Within DFT-r2SCAN, ordered Cd₀.₅Zn₀.₅O [P4̄m2] is found to have a bulk modulus B of 127 GPa.